[r2SCAN+rVV10] bare Ru(0001), C atom (in CO; bonded to O, and to 3 Ru of the surface) of reacted RuCpEt(CO)2 (split into C8H10ORu (on Ru) and CO (on Ru)), coverage 0.99 per nm² (remark: other products may be lower): bond length d(C-O) = 1.20 angstrom, minimum C–Ru bond distance to the substrate = 2.05 angstrom, longest C–Ru bond length to the surface = 2.15 angstrom, vertical position with respect to the top non-H surface atom prior to adsorption = 1.4 angstrom
[r2SCAN+rVV10] bare (110)-oriented molybdenum surface, C atom (bonded to O and Ru, and to 3 Mo of the surface; one of 3 alike) of intact adsorbed tricarbonyl(1,3-cyclohexadiene)ruthenium, coverage 0.89 × 10¹⁴ cm⁻²: bond length d(C-O) = 1.34 angstrom, bond length d(C-Ru) = 2.01 angstrom, minimum C–Mo bond distance to the substrate = 2.17 angstrom, longest C–Mo bond length to the surface = 2.32 angstrom, vertical position with respect to the top non-H surface atom prior to adsorption = 1.4 angstrom
[r2SCAN+rVV10] amorphous Si₃N₄ (NH₂: 4.3 nm⁻², NH: 4.3 nm⁻²), C atom (in C6O6W; bonded to O and W, and to N of the surface) of reacted W(CO)6 (inserted into a surface Si-N bond), coverage 0.86 × 10¹⁴ cm⁻² (remark: one small patch, and a learned potential made the glass; the surface is metastable, as it has a lower form; other products may be lower): bond length d(C-O) = 1.32 angstrom, bond length d(C-W) = 2.19 angstrom, C–N bond length to the surface = 1.33 angstrom, vertical position with respect to the top non-H surface atom prior to adsorption = 0.2 angstrom
[PBEsol at r2SCAN's lattice] m-HfO₂, C-Lu pair (C_O–Lu_Hf), defect charge +2, O site with CN = 3, C1 point symmetry: defect bond length d_C-O (shortest) = 1.370 angstrom
[r2SCAN+rVV10] bare NiAl(110), C atom (bonded to O and Cr; one of 4 alike) of intact adsorbed Cr(CO)6, coverage 1.08 per nm² (remark: at best metastable, as a reacted form is lower): bond length d(C-O) = 1.14 angstrom, bond length d(C-Cr) = 1.91 angstrom, vertical position with respect to the top non-H surface atom prior to adsorption = 2.8 angstrom
[r2SCAN+rVV10] hydroxylated α-Al₂O₃(0001) (15.3 bridging OH/nm²), C atom (in C8H10O2Ru; bonded to O and Ru; one of 2 alike) of the adsorbed product of the step Ru(dmbd)(CO)3 → Ru(dmbd)(CO)2* + CO (dmbd = 2,3-dimethylbutadiene), coverage 0.73 × 10¹⁴ cm⁻² (remark: the product may have lower forms): bond length d(C-O) = 1.16 angstrom, bond length d(C-Ru) = 1.88 angstrom, vertical position with respect to the top non-H surface atom prior to adsorption = 2.7 angstrom
[RPBE at r2SCAN's lattice] beta-Ga₂O₃, C-Sn pair (C_O–Sn_Ga), charge +1, at a 3-fold site of O and a 6-fold site of Ga, Cs symmetry: length of the defect's C-O bond = 1.561 angstrom